crystal	case	method	computed bandgap [eV]
eta-manganese(II) nitride	uniaxial strain ∥ [001]: -2.4%, transverse dimensions constant	r2SCAN	0.00